Q: What does HSE06-D3(BJ)//r²SCAN+rVV10 give for the reaction O-W(NtBu)2(NMe2)* + N2H4 → O-W(NtBu)2(NHNH2)* + HNMe2 (co-reactant's ligand exchange; following O-H* + W(NtBu)2(NMe2)2 → O-W(NtBu)2(NMe2)* + HNMe2; the grafted W is bonded to one O of the surface) on OH-terminated α-cristobalite SiO2(101) with 4.9 OH nm⁻² as single silanols (cell area 1.63 nm²) (remark: not checked against measurements)?
A: The adsorption energy before reaction (negative if bound) is -0.80 eV, the reaction energy (from the separated reactants to the separated products) is 0.13 eV, the reaction energy (from the separated reactants to the separated products, at the best site found) is -0.12 eV, the reaction energy (from the separated reactants to the adsorbed products, before desorption) is -0.45 eV and the desorption energy of the gaseous product is 0.59 eV.

Q: What does HSE06-D3(BJ)//r²SCAN+rVV10 with a ωB97M-V cluster correction give for the etch step (*Ge)2(*GeH)Ge(CH3) + HCl(g) → (*Ge)2GeCl(CH3) + *GeH2 (HCl breaking the Ge-Ge dimer bond) on Ge(100)-(2×1), with one H on each dimer atom (1.28 nm² cell) (remark: not checked against measurements)?
A: The adsorption energy before reaction (negative if bound) is -0.15 eV and the reaction energy (from the separated reactants to the product) is -0.51 eV.

Task: estimate the rev-vdW-DF2//r²SCAN+rVV10 result for the reaction Ga(CH3)3(g) + H* → Ga(CH3)2* + CH4(g) (exchange with a surface group; the two bonds swap partners) at a surface Si atom on hydrogen-covered silicon (111) surface (1.15 nm² supercell) (remark: not checked against measurements).
Answer: adsorption energy before reaction (negative if bound) -0.38 eV, reaction energy (from the separated reactants to the separated products) -0.93 eV, reaction energy (from the separated reactants to the adsorbed products, before desorption) -1.04 eV and desorption energy of the gaseous product 0.11 eV

Q: What does r²SCAN+rVV10 give for the etch step (*N)3Si(NH2) + HCl(g) → (*N)3SiCl + NH3(g) (HCl replacing NH2) on a-Si3N4 with 4.3 NH2/nm² and 4.3 NH/nm² (scission of the 1.73 Å bond at the Si with starting Si-N bonds of 1.73, 1.73, 1.79 and 1.79 Å, in-plane cell area 1.16 nm²) (remark: not checked against measurements; a proton is already shared or passed in the adsorbed state; one patch of a glass that a learned potential made; one site of one small amorphous model; the surface is metastable, as it has a lower form)?
A: The adsorption energy before reaction (negative if bound) is -1.37 eV.